With HSE06+D3(BJ), we obtain for an O vacancy near the interface of amorphous Al2O3 on monolayer WSe2 (5.5 Å into the amorphous Al2O3 from interface 2, at a site bonded to 3 Al) (remark: one site in one model; includes a wider rearrangement of the stack; an unsure charge correction; a lower structure may be missing; this method missed its lab check) a transition level above valence band of monolayer WSe2 (+2/0) of 1.43 eV, a transition level below conduction band of monolayer WSe2 (+2/0) of 0.32 eV, a transition level above valence band of amorphous Al2O3 (+2/0) of 3.74 eV and a transition level below conduction band of amorphous Al2O3 (+2/0) of 1.70 eV.